We ran HSE06 + one-dimensional multiphonon theory on N incorporated on the O sublattice ($\mathrm{N_{O}}$) in polar orthorhombic HfO$_2$ (space group Pca2$_1$, No. 29) (on O bonded to 3 Hf at 2.10 Å on average, magnetization 1 μB per cell at charge +4 and 0 μB per cell at charge +3) (remark: it has rearranged away from the named sites; one charge is never the lowest (negative U); the repulsion is overstated; such values missed their lab check badly, and real capture can be far faster) and found that its hole-capture cross section of the +3 charge state at 300 K, direct multiphonon process is 2.4e-20 cm², its hole-capture cross section of the +3 charge state at 150 K, direct multiphonon process is 4.9e-22 cm², its hole-capture cross section of the +3 charge state at 450 K, direct multiphonon process is 1.5e-19 cm², its hole capture coefficient C$_p$ at 300 K by direct multiphonon capture, initial charge state +3 is 1.5e-13 cm³/s and its local Arrhenius activation energy of the cross-section for capturing a hole at charge +3, near 300 K is 0.13 eV.
When a defect pair of C incorporated on the Si sublattice and Ti incorporated on the Si sublattice ($\mathrm{C_{Si}}$–$\mathrm{Ti_{Si}}$) in beta-Si$_3$N$_4$ (M$_{tot}$ = 0 μ_B at q = 0, M$_{tot}$ = 1 μ_B at q = -1, metastable state at q = 0) is calculated with HSE06 + one-dimensional multiphonon theory (remark: from an extrapolated curve; other routes probably dominate; depends on where the coupling is taken; such values missed their lab check badly, and real capture can be far faster), the direct multiphonon-emission cross section for conduction-band electron capture at 300 K, q = 0 is 2.8e-22 cm², the direct multiphonon-emission cross section for conduction-band electron capture at 150 K, q = 0 is 2.4e-22 cm², the direct multiphonon-emission cross section for conduction-band electron capture at 450 K, q = 0 is 6.3e-22 cm², the nonradiative electron capture coefficient at 300 K, direct multiphonon emission, for a center initially in charge state 0 is 3.9e-15 cm³/s and the activation energy of the electron capture cross-section near 300 K, charge state 0 is 0.03 eV.
We ran HSE06 + one-dimensional multiphonon theory on a defect pair of Ge on a lattice site and In on a lattice site ($\mathrm{Ge_{Si}}$–$\mathrm{In_{Si}}$) in diamond cubic Si (space group Fd-3m, No. 227) (net magnetization 1 μB (q = 0), 0 μB (q = -1)) (remark: the carrier changes its orbital on the way; from an extrapolated curve; near or past the s-wave limit, so it only shows fast capture; such values missed their lab check badly, and real capture can be far faster) and found that its hole-capture cross section of the -1 charge state at 300 K, direct multiphonon process is 5.6e-13 cm², its hole-capture cross section of the -1 charge state at 150 K, direct multiphonon process is 1.1e-12 cm², its hole-capture cross section of the -1 charge state at 450 K, direct multiphonon process is 3.6e-13 cm², its hole capture coefficient C$_p$ at 300 K by direct multiphonon capture, initial charge state -1 is 8.8e-06 cm³/s and its local Arrhenius activation energy of the cross-section for capturing a hole at charge -1, near 300 K is -0.03 eV.
When Ag incorporated on the In sublattice ($\mathrm{Ag_{In}}$) in cubic In$_2$O$_3$ (indium site having 6 oxygen neighbours, mean distance 2.19 Å, excess of spin-up over spin-down worth 1 μB at charge +1 and 0 μB at charge 0, charge +1 relaxed to a metastable form) is calculated with HSE06 + one-dimensional multiphonon theory (remark: other routes probably dominate; depends on where the coupling is taken; such values missed their lab check badly, and real capture can be far faster), the direct multiphonon-emission cross section for conduction-band electron capture at 300 K, q = +1 is 4e-20 cm², the direct multiphonon-emission cross section for conduction-band electron capture at 150 K, q = +1 is 1.1e-20 cm², the direct multiphonon-emission cross section for conduction-band electron capture at 450 K, q = +1 is 1.4e-19 cm², the nonradiative electron capture coefficient at 300 K, direct multiphonon emission, for a center initially in charge state +1 is 1e-12 cm³/s and the activation energy of the electron capture cross-section near 300 K, charge state +1 is 0.07 eV.
We ran HISS + one-dimensional multiphonon theory with HSE06 coupling on a defect pair of Ga incorporated on the Al sublattice and a H interstitial ($\mathrm{Ga_{Al}}$–$\mathrm{H_{i}}$) in alpha-Al$_2$O$_3$ (net magnetization 1 μB (q = 0), 0 μB (q = -1)) (remark: one charge is never the lowest (negative U); other routes probably dominate; such values missed their lab check badly, and real capture can be far faster) and found that its hole-capture cross section of the -1 charge state at 300 K, direct multiphonon process is 1.1e-23 cm².
We ran r2SCAN + one-dimensional multiphonon theory with HSE06 coupling on Be on Ga's site next to Mg on Ga's site in wurtzite GaN (space group P63mc) (net spin 1 μB at charge +1 and 0 μB at charge 0) (remark: one charge is never the lowest (negative U); the spin is unsure; one charge would lose its carrier to a band; other routes probably dominate; such values missed their lab check badly, and real capture can be far faster) and found that its direct multiphonon-emission cross section for conduction-band electron capture at 300 K, q = +1 is 1.1e-19 cm².
We ran HISS + one-dimensional multiphonon theory with HSE06 coupling on P on Si's site next to a vacancy of Si in 4H-SiC (space group P63mc) (on the hexagonal site of Si and the quasi-cubic site of Si, net spin 1 μB at charge -2 and 0 μB at charge -3) (remark: such values missed their lab check badly, and real capture can be far faster) and found that its direct multiphonon-emission cross section for conduction-band electron capture at 300 K, q = -2 is 1.9e-20 cm².
When Cr incorporated on the B sublattice ($\mathrm{Cr_{B}}$) in c-BN (net magnetization 2 μB (q = +1), 3 μB (q = 0)) is calculated with HSE06 + one-dimensional multiphonon theory (remark: the carrier changes its orbital on the way; other routes probably dominate; such values missed their lab check badly, and real capture can be far faster), the hole-capture cross section of the 0 charge state at 300 K, direct multiphonon process is 5e-24 cm², the hole-capture cross section of the 0 charge state at 150 K, direct multiphonon process is 3.7e-24 cm², the hole-capture cross section of the 0 charge state at 450 K, direct multiphonon process is 1.2e-23 cm², the hole capture coefficient C$_p$ at 300 K by direct multiphonon capture, initial charge state 0 is 5.8e-17 cm³/s and the local Arrhenius activation energy of the cross-section for capturing a hole at charge 0, near 300 K is 0.04 eV.
We ran DD-r2SCAN + one-dimensional multiphonon theory with HSE06 coupling on Ga on Al's site next to a vacancy of N in wurtzite AlN (space group P63mc) (net spin 0 μB at charge +1 and 1 μB at charge 0) (remark: from an extrapolated curve; other routes probably dominate; such values missed their lab check badly, and real capture can be far faster) and found that its direct multiphonon-emission cross section for conduction-band electron capture at 300 K, q = +1 is 2e-18 cm².
When a defect pair of Na incorporated on the Zn sublattice and a vacant O site ($\mathrm{Na_{Zn}}$–$\mathrm{Va_{O}}$) in wurtzite ZnO (space group P6$_3$mc, No. 186) (net magnetization 1 μB (q = 0), 0 μB (q = -1)) is calculated with HSE06 + one-dimensional multiphonon theory (remark: one charge is never the lowest (negative U); such values missed their lab check badly, and real capture can be far faster), the direct multiphonon-emission cross section for conduction-band electron capture at 300 K, q = 0 is 2.4e-14 cm², the direct multiphonon-emission cross section for conduction-band electron capture at 150 K, q = 0 is 8.9e-15 cm², the direct multiphonon-emission cross section for conduction-band electron capture at 450 K, q = 0 is 3.3e-14 cm², the nonradiative electron capture coefficient at 300 K, direct multiphonon emission, for a center initially in charge state 0 is 5.6e-07 cm³/s and the activation energy of the electron capture cross-section near 300 K, charge state 0 is 0.03 eV.
When Ge incorporated on the Y sublattice ($\mathrm{Ge_{Y}}$) in C-type Y$_2$O$_3$ (on Y bonded to 6 O at 2.28 Å on average, magnetization 1 μB per cell at charge -2 and 0 μB per cell at charge -3) is calculated with r2SCAN + one-dimensional multiphonon theory with HSE06 coupling (remark: such values missed their lab check badly, and real capture can be far faster), the direct multiphonon-emission cross section for conduction-band electron capture at 300 K, q = -2 is 4e-22 cm².
We ran HISS + one-dimensional multiphonon theory with HSE06 coupling on Li on Ga's site next to interstitial H in β-Ga2O3 (space group C2/m) (on the Ga site with 4 O neighbours at a mean 1.84 Å, net spin 2 μB at charge +1 and 1 μB at charge 0) (remark: from an extrapolated curve; other routes probably dominate; such values missed their lab check badly, and real capture can be far faster) and found that its direct multiphonon-emission cross section for conduction-band electron capture at 300 K, q = +1 is 1.4e-24 cm².
When a defect pair of Mg incorporated on the Si sublattice and a vacant O site ($\mathrm{Mg_{Si}}$–$\mathrm{Va_{O}}$) in alpha-quartz SiO$_2$ (M$_{tot}$ = 0 μ_B at q = 0, M$_{tot}$ = 1 μ_B at q = -1, metastable state at q = -1) is calculated with DD-r2SCAN + one-dimensional multiphonon theory with HSE06 coupling (remark: one vibration describes it poorly; from an extrapolated curve; such values missed their lab check badly, and real capture can be far faster), the direct multiphonon-emission cross section for conduction-band electron capture at 300 K, q = 0 is 4.7e-16 cm².
When Sr incorporated on the Hf sublattice ($\mathrm{Sr_{Hf}}$) in ZrHfO$_4$ (space group Pc, No. 7) (net magnetization 1 μB (q = +1), 0 μB (q = 0)) is calculated with r2SCAN + one-dimensional multiphonon theory with HSE06 coupling (remark: the same atoms are lower as another defect; the host also self-traps holes; from an extrapolated curve; such values missed their lab check badly, and real capture can be far faster), the hole-capture cross section of the 0 charge state at 300 K, direct multiphonon process is 9.6e-18 cm².